Simulation summary

We ran r2SCAN meta-GGA on an H atom (neighbours Ga at 1.63 Å (which has 3 O), In at 2.15 Å (4 O); nearest O at 2.79 and 2.80 Å) at an O vacancy holding one H (charge +1; as H on metal; the missing O was bonded to 2 In and 1 Ga; nearest metals Ga at 1.8 Å, In at 2.3 Å, In at 2.7 Å, Zn at 3.2 Å and In at 3.5 Å) in amorphous InGaZnO4 of low density (4.75 g/cm³) (remark: such values missed their lab check, which had only other elements; a learned potential made the glass) and found that its quadrupole coupling C_Q of ²H is 0.065 MHz and its field-gradient asymmetry η is 0.24.